We ran r2SCAN on orthorhombic K1 O5 Pd1 Re1 (space group #74) and found that its ρ is 6.02 g/cm3, its formation energy ΔEcp relative to the most competing phases is 181 meV atom⁻¹, its crystal binding energy relative to isolated atoms is 4.84 eV per atom and its density of states at the Fermi level is 0.15 per eV per atom.